DFT results

non-crystalline Ga-Zn oxide of metal composition Ga:Zn = 1:2, O atom (neighbours Zn at 1.85 Å (which has 4 O), Zn at 1.88 Å (4 O), Zn at 1.89 Å (4 O)), melt-quench model no. 7, without defects, 1 eV smearing, energy calibration from the experimental ZnO peak position by LAK with a full core hole on r2SCAN geometries (remark: such values missed their lab check; a learned potential made the glass) -> onset of the O K-edge absorption (where the cross-section reaches 0.25 Mb) 531.38 eV, centroid of the O K-edge absorption (over 528 to 548 eV) 538.73 eV, peak energy of the O K-edge absorption (1st of 4 peaks) 534.3 eV, peak energy of the O K-edge absorption (2nd of 4 peaks) 537.5 eV, peak energy of the O K-edge absorption (3rd of 4 peaks) 541.1 eV, peak energy of the O K-edge absorption (4th of 4 peaks) 545.7 eV
amorphous InGaZnO4 (cooled at 3 K/ps), O atom (of a hydroxyl; neighbours Zn at 2.00 Å (which has 5 O), Zn at 2.05 Å (4 O), In at 2.21 Å (5 O); H at 1.001 Å; 1.0 Å from the defect) at interstitial H (charge +1; as a hydroxyl; nearest metals Zn at 2.4 Å, Zn at 2.4 Å, In at 2.5 Å, Ga at 2.6 Å and Ga at 2.9 Å), 1 eV broadening, energy scale calibrated to ZnO's measured peak by r2SCAN with half a core hole (remark: such values missed their lab check; a learned potential made the glass; includes a lasting rearrangement of the glass) -> onset of the O K-edge absorption (where the cross-section reaches 0.25 Mb) 534.00 eV, centroid of the O K-edge absorption (over 528 to 548 eV) 540.18 eV, peak energy of the O K-edge absorption (1st of 2 peaks) 539.6 eV, peak energy of the O K-edge absorption (2nd of 2 peaks) 546.3 eV
non-crystalline In-Ga oxide of metal composition In:Ga = 3:1, O atom (of a hydroxyl; neighbours Ga at 2.00 Å (which has 6 O), In at 2.14 Å (6 O); H at 0.979 Å; 0.98 Å from the defect) at interstitial H (charge +1; as a hydroxyl; nearest metals Ga at 2.5 Å, In at 2.5 Å, Ga at 2.7 Å, In at 2.7 Å and Ga at 3.0 Å), 1 eV broadening applied, energy calibrant: measured ZnO peak by r2SCAN with half a core hole (remark: such values missed their lab check; a learned potential made the glass; includes a lasting rearrangement of the glass) -> onset of the O K-edge absorption (where the cross-section reaches 0.25 Mb) 532.98 eV, centroid of the O K-edge absorption (over 528 to 548 eV) 539.94 eV, peak energy of the O K-edge absorption (the only peak) 540.4 eV
amorphous 1:4:1 indium-gallium-zinc oxide, O atom (neighbours Ga at 1.91 Å (which has 4 O), Zn at 1.98 Å (4 O), In at 2.12 Å (6 O), In at 2.24 Å (5 O)), melt-quench model no. 7, without defects, 1 eV smearing, energy calibration from the experimental ZnO peak position by r2SCAN with a full core hole (remark: such values missed their lab check; a learned potential made the glass) -> onset of the O K-edge absorption (where the cross-section reaches 0.25 Mb) 532.71 eV, centroid of the O K-edge absorption (over 528 to 548 eV) 538.55 eV, peak energy of the O K-edge absorption (1st of 2 peaks) 534.1 eV, peak energy of the O K-edge absorption (2nd of 2 peaks) 538.2 eV
non-crystalline In-Zn oxide of metal composition In:Zn = 1:2, mean spectrum of 56 random O atoms, pristine, broadened by 1 eV, energies aligned to the experimental peak of ZnO by LAK with a full core hole on r2SCAN geometries (remark: such values missed their lab check; a learned potential made the glass) -> onset of the O K-edge absorption (where the cross-section reaches 0.25 Mb) 531.64 eV, centroid of the O K-edge absorption (over 528 to 548 eV) 538.37 eV, peak energy of the O K-edge absorption (the only peak) 533.9 eV
non-crystalline Ga-Zn oxide of metal composition Ga:Zn = 2:1, O atom (of a hydroxyl; neighbours Ga at 1.95 Å (which has 5 O), Zn at 2.10 Å (4 O), Zn at 2.10 Å (5 O); H at 1.000 Å; 1.0 Å from the defect) at interstitial H (charge +1; as a hydroxyl; nearest metals Ga at 2.4 Å, Zn at 2.5 Å, Zn at 2.5 Å, Ga at 2.7 Å and Ga at 2.8 Å), 1 eV broadening applied, energy calibrant: measured ZnO peak by r2SCAN with half a core hole (remark: such values missed their lab check; a learned potential made the glass) -> onset of the O K-edge absorption (where the cross-section reaches 0.25 Mb) 534.35 eV, centroid of the O K-edge absorption (over 528 to 548 eV) 540.24 eV, peak energy of the O K-edge absorption (the only peak) 540.5 eV
amorphous 2:1:2 indium-gallium-zinc oxide, O atom (of a hydroxyl; neighbours In at 2.07 Å (which has 6 O), In at 2.17 Å (5 O); H at 0.979 Å; 0.98 Å from the defect) at interstitial H (charge +1; as a hydroxyl; nearest metals In at 2.5 Å, In at 2.5 Å, In at 2.7 Å, Zn at 3.0 Å and In at 3.3 Å), 1 eV broadening applied, energy calibrant: measured ZnO peak by LAK with a full core hole on r2SCAN geometries (remark: such values missed their lab check; a learned potential made the glass) -> onset of the O K-edge absorption (where the cross-section reaches 0.25 Mb) 533.15 eV, centroid of the O K-edge absorption (over 528 to 548 eV) 539.14 eV, peak energy of the O K-edge absorption (1st of 3 peaks) 534.5 eV, peak energy of the O K-edge absorption (2nd of 3 peaks) 536.4 eV, peak energy of the O K-edge absorption (3rd of 3 peaks) 539.6 eV
amorphous 1:1:2 indium-gallium-zinc oxide, O atom (of those within 4 Å) whose 1s level changes most at an O vacancy (charge +2) by LAK with a full core hole on r2SCAN geometries (remark: such values missed their lab check; a learned potential made the glass; some sites aren't minima in HSE06; most sites include a lasting rearrangement of the glass) -> onset of the O K-edge absorption (where the cross-section reaches 0.25 Mb, with 1 eV broadening, calibrated to ZnO's measured peak, mean over 35 sites) 531.69 eV, onset of the O K-edge absorption (where the cross-section reaches 0.25 Mb, with 1 eV broadening, calibrated to ZnO's measured peak, lowest of 35 sites) 530.37 eV, onset of the O K-edge absorption (where the cross-section reaches 0.25 Mb, with 1 eV broadening, calibrated to ZnO's measured peak, highest of 35 sites) 532.70 eV, scatter (1σ) of the onset of the O K-edge absorption (over 35 sites) 0.54 eV, onset of the O K-edge absorption (where the cross-section reaches 0.25 Mb, with 1 eV broadening, calibrated to ZnO's measured peak, mean over the 3 sites where it's bonded to 1 Ga and 2 Zn) 531.61 eV, onset of the O K-edge absorption (where the cross-section reaches 0.25 Mb, with 1 eV broadening, calibrated to ZnO's measured peak, mean over the 5 sites where it's bonded to 1 Ga and 3 Zn) 532.28 eV